DFT results

With r²SCAN, we obtain for CdPb4TeS4 in Immm, No. 71 (remark: doubtful: the cell and its end members may not have kept one structure) a ΔH_mix relative to Pb4CdTe5 (Immm) and Pb4CdS5 (Immm) of 33.23 meV atom⁻¹.